Simulation summary

Calculations on orthorhombic PbGe₂Si₅ (space group Pmm2) (under uniaxial strain of -1.2% in the [001] direction) with r²SCAN yield a volume per atom of 22.7 Å^3/atom.